Simulation summary

| Crystal | Symmetry | Case | Method | Remark | Total energy with respect to the Cmc21-ordered phase [meV atom⁻¹] |
|---|---|---|---|---|---|
| NaSnBr3 | P1 | Cm order with 14% unlike pairs | rev-vdW-DF2 | - | -2.669 |
| triclinic BaCaHgP2 | P1 | P1 atomic arrangement with 64% mixed pairs | DFT-HSE06 | doubtful: it includes the strain energy of another functional's geometry | 72.80 |